[DFT (r2SCAN)] Ti2Au [#139]: density = 9.54 g/cm³, energy above competing phases = 50 meV/atom, cohesive energy = 4.63 eV/atom, states at Fermi level = 0.36 per eV per atom
[DFT (r2SCAN)] Sr6Zr3O10S2 [#14]: hole self-trapping energy = 0.10 eV, depth of the self-trapped hole's level = 0.99 eV